| Crystal | System | Method | Remark | Transition level above valence band of amorphous Si3N4 (+1/0) [eV] | Transition level above valence band of amorphous Si3N4 (0/-1) [eV] |
|---|---|---|---|---|---|
| an N vacancy with added O near the interface of SiO2 on Si3N4 | 1.8 Å into the amorphous Si3N4 from interface 1 | r²SCAN | one site in one model; a metastable level in HSE06; the same calculation in HSE06 missed its lab check | 1.83 | 1.80 |